Task: estimate the GGA-PBEsol result for In3Ni6LiSb3 in P-6m2, no. 187.
Answer: volume 15.9 Å3/atom

Task: estimate the GGA-PBEsol result for Ti3SrBa2O9 in Amm2, no. 38.
Answer: volume 12.4 Å3/atom